IrLaGe in P213 by r2SCAN -> lightness in the CIE L*a*b* color space 76, a* (CIELAB colour) 0.00, b* value 3, CIELAB chroma C* 3
MnN in P63/mmc by r2SCAN -> ε_1 at 633 nm 2.2, ε_2 at 633 nm 13
In3Pt2PdY3 in P-62m by r2SCAN -> G-modulus 38.7 GPa, E 103 GPa, Poisson's ratio (μ) 0.34, D_calc 9.44 g/cm3, bulk modulus −V(∂P/∂V) 105 GPa, universal anisotropy 0.61
Be2AgRb3F8 in P-3m1 by r2SCAN -> mean Bader charge on rubidium atoms 0.91 e, mean Bader charge on silver atoms 0.79 e, mean Bader charge on beryllium atoms 1.78 e, mean Bader charge on fluorine atoms -0.89 e